With DFT-LDA, we obtain for trigonal Mo<sub>4</sub>SeTe<sub>7</sub> (space group P3m1) (ε_[1-100] = -1%, uniaxial) (remark: doubtful) a CBM effective mass of 0.54 m_0.
With GGA-PBE, we obtain for Al1 Ga1 In2 O6 (space group Cm, #8) (+1% (001) biaxial strain) a maximum distance from Ga to its first-shell neighbors of 2.222 angstrom and an out-of-plane strain normal to (001) of -0.413 %.
With LAK, we obtain for hexagonal V<sub>3</sub>Na<sub>2</sub>S<sub>6</sub>Te (space group P-62m) (+3.38% [0001]/[1-100] shear strain) a calculated band-gap energy of 0.00 eV.
Calculations on monoclinic SnSi<sub>4</sub>Ge<sub>5</sub> (space group Cm) with GFN1-xTB (tight binding) (remark: without LO-TO splitting) yield an ω<sub>max</sub>(Γ) of 345 cm⁻¹.
With GGA-PBEsol, we obtain for ScYN2 (space group P4/mmm) a lowest zone-center optical phonon frequency (negative if imaginary) of -145.0 cm⁻¹.
Calculations on Nb6CP5 (space group P2/m) (at 9 GPa) with GGA-PBEsol yield a lattice parameter a of 6.025 angstrom, a unit-cell edge length b of 3.358 angstrom, a c of 8.597 angstrom, a mass density of 6.916 g cm⁻³, an average nearest-neighbor distance ⟨d<sub>NN</sub>⟩ of 2.340 angstrom and a shortest C–neighbor distance in the first coordination shell of 2.137 angstrom.
With GGA-PBE, we obtain for monoclinic AlInScN<sub>3</sub> (space group Cm) (Cm atomic arrangement with 29% mixed pairs) a CBM effective mass of 0.25 m_0.
Calculations on orthorhombic Bi<sub>2</sub>V<sub>3</sub>Sc<sub>3</sub> (space group Amm2) (at 1 gigapascals) with LAK (remark: doubtful) yield an electronic density of states near the Fermi level (within about 0.2 eV) of 1.025 states/eV per atom.